Calculated properties

When monoclinic YCoC2 (Cc) is calculated with DFT (r2SCAN), the density is 5.96 g/cm³, the energy above competing phases is -65 meV/atom, the cohesive energy is 6.41 eV/atom and the states at Fermi level is 0.19 per eV per atom.

We ran r2SCAN+U on monoclinic Cs3Co2O5 (Pm) (remark: the magnetic order is undecided) and found that its largest atomic moment is 2.89 μB, its magnetisation is 0.06 T and its lead of parallel spins over the best other order is -261 meV per magnetic atom.

We ran PBE+U on monoclinic Co2Mn3F10 (C2/m) (remark: the magnetic order is undecided) and found that its magnetic moment is 0.6 μB per atom.

We ran DFT-PBE on LaSn3 (P63/mmc) and found that its magnetic moment is 0.0 μB per atom.

We ran DFT (r2SCAN) on orthorhombic TiTa3SiB (Aem2) and found that its magnetic moment is 0.0 μB per atom.

We ran hybrid DFT (HSE06) on CsLi2Bi (R-3m) and found that its theoretical band gap is 0.7 eV.

We ran hybrid DFT (HSE06) on triclinic AgPbF6 (P-1) and found that its largest atomic moment is 0.65 μB, its magnetisation is 0.00 T and its lead of parallel spins over the best other order is -3 meV per magnetic atom.

When K6BiSb (Fm-3m) is calculated with DFT (r2SCAN), the density is 2.87 g/cm³, the energy above competing phases is 185 meV/atom, the cohesive energy is 1.59 eV/atom and the states at Fermi level is 0.09 per eV per atom.